hydroxyl-terminated beta-Ga2O3 (010) surface carrying 5.8 OH/nm² at terminal sites and 5.8 OH/nm² at bridging sites, Br atom (bonded to Ga of the surface; accepting 3 H bonds from O) of reacted HBr (split into Br (on Ga) and H (on O)), adsorption density 0.73 nm⁻²
functional: r²SCAN on r²SCAN+rVV10 geometries
remark: other products may be lower
ground-state Bader charge of Br: -0.66 e
Bader charge on Br in the core-hole state, including the charge of the hole: 0.07 e
extra electrons in the adsorbate's Bader volumes with the core hole relative to the ground state (overestimate of charge transfer): 0.27

adsorbate-free Mo (110) facet, Br atom (bonded to Ti, and to 2 Mo of the surface; one of 2 alike) of intact adsorbed TiBr4, adsorption density 0.89 nm⁻²
functional: r²SCAN on r²SCAN+rVV10 geometries
remark: partly dissociated, with a bond stretched by over 18%; at best metastable, as a reacted form is lower
ground-state Bader charge of Br: -0.63 e
Bader charge on Br in the core-hole state, including the charge of the hole: -0.08 e
extra electrons in the adsorbate's Bader volumes with the core hole relative to the ground state (overestimate of charge transfer): 0.62